| crystal | case | method | remark | result |
|---|---|---|---|---|
| CF₂C(O)O(ads) → CFC(O)O(ads) + F(ads) on the Ru(0001) surface | - | harmonic transition-state theory on optB88-vdW//rev-vdW-DF2 | the same calculation in rev-vdW-DF2 missed its lab check on barriers | log10 of the forward rate constant in s⁻¹ (200 °C) 8.7; log10 of the forward rate constant in s⁻¹ (300 °C) 9.4; log10 of the forward rate constant in s⁻¹ (400 °C) 9.9; log10 of the backward rate constant in s⁻¹ (300 °C, per site at unit coverages) 5.8 |
| breakup of free FeO(OH)⁺ into the OH⁺ fragment ion and its neutral partner FeO | - | ωB97M-V//ωB97X-D3(BJ) | not checked against measurements; the double hybrid and the other functionals disagree | dissociation energy at 0 K 6.98 eV |
| (Ca, Hf)-codoped w-AlN with Ca on 16.7% and Hf on 16.7% of cation sites | (0001) film, -2% epitaxial strain, one Al₃₂Ca₈Hf₈N₄₈ SQS supercell | r2SCAN+rVV10 | - | volume per cation site 23.72 Å³; c/a ratio 1.622; mean internal parameter u 0.3809; mean in-plane stress (positive if tensile) -6.0 GPa |
| one Co atom on unsupported 1T-PtSe₂ monolayer with one missing Pt atom | transition-state structure for through-plane migration across the sheet | r2SCAN+rVV10 | - | height above the sheet's mid-plane 2.67 Å; Bader charge of Co 0.55 e; shortest Co-Se distance 2.25 Å; deformation energy of the sheet 0.20 eV |
| the gas-phase dissociative ionization e⁻ + RhCp(PF3) → Rh(PF3)⁺ + Cp + 2 e⁻ | - | PBE0-D3(BJ)//ωB97X-D3(BJ) | not checked against measurements; a ground state's spin is unsure | thermochemical threshold energy at 0 K 10.56 eV |
| an intermediate of the gas-phase oxidative addition Pt(CH3)2 + N2H4 → Pt(CH3)2(NH2)2 | singlet, with both the old and the new bonds | ωB97X-D3(BJ) | - | N-N distance (bond that the reaction breaks) 1.44 Å; N-N Mayer bond order (bond that the reaction breaks) 0.99; Pt-N distance (bond that the reaction forms) 2.27 Å; Pt-N Mayer bond order (bond that the reaction forms) 0.21 |
| gas-phase dissociation HfCp(OMe)2 → HfCp(OMe) + OCH3 | - | r2SCAN-D4//ωB97X-D3(BJ) | not checked against measurements | bond dissociation energy at 0 K 5.03 eV |
| amorphous mixed oxide of indium, gallium and zinc in the atomic proportions 5:1:6 | In atom (neighbours O at 2.09, 2.12, 2.12, 2.15 and 2.24 Å; nearest metal Zn at 2.95 Å; 2.34 Å from the defect) at an O vacancy (charge +2; the missing O was bonded to 2 In and 2 Zn; nearest metals Zn at 1.9 Å, In at 2.2 Å, In at 2.3 Å, Zn at 2.6 Å and Ga at 3.2 Å) | DFT (r2SCAN) | not checked against measurements; a learned potential made the glass; without the cell's charged background, about 0.2 eV higher per unit of positive charge; with the core hole its sign may differ | initial-state In 1s binding-energy shift (relative to its element's mean in the defect-free film) 0.13 eV; initial-state In 1s binding-energy shift (relative to the same atom without the defect) 0.38 eV |
| c-BN | diffusion of B-site Ga via B vacancies, path: the lowest for long-range travel, charge -3 | hybrid DFT (HSE06) | not checked against measurements | migration barrier 3.33 eV; migration volume (positive if pressure raises the barrier) 0.2 Å³; slope of the migration barrier with tensile biaxial strain in the (001) plane (minimum over orientations) -124 meV/%; slope of the migration barrier with tensile biaxial strain in the (001) plane (maximum over orientations) 186 meV/%; slope of the migration barrier with tensile strain under uniaxial stress along [110] (minimum over orientations) -80 meV/%; slope of the migration barrier with tensile strain under uniaxial stress along [110] (maximum over orientations) 106 meV/% |
| clean Cu(111) | O atom (in C3H9GeO3; bonded to C and Ge) of reacted Ge(OMe)4 (split into C3H9GeO3 (on Cu) and CH3O (on Cu)), surface coverage 1.14 nm⁻² | r2SCAN+rVV10 | other products may be lower | bond length O-C 1.42 Å; bond length O-Ge 1.79 Å; height above the adsorbate-free surface's top heavy atom 3.8 Å |
| a shorted capacitor of wurtzite Al0.67Sc0.33N (0001) between Al-ended RuAl(001) electrodes | 8 cation planes thick, ordered alloy with zigzag chains of the rarer cation, CsCl-type RuAl strained to fit the film, abrupt single-domain model | r2SCAN+rVV10 | not checked against measurements; the electrode is strained by up to 5.5% | out-of-plane electric field in the film (negative if it opposes the polarization) 0.2 MV/cm |
| GaN | H–vacancy defect pair (Hᵢ–V_Ga), net magnetization 1 μB (q = -1), 0 μB (q = -2) | HISS | such values missed their lab check | relaxation energy (charge -1, from the geometry of charge -2) 0.71 eV; Huang Rhys factor (charge -1, from the geometry of charge -2) 17; effective phonon energy (charge -1, along the -1/-2 configuration coordinate) 38 meV; relaxation energy (charge -2, from the geometry of charge -1) 0.75 eV; Huang Rhys factor (charge -2, from the geometry of charge -1) 17; effective phonon energy (charge -2, along the -1/-2 configuration coordinate) 41 meV |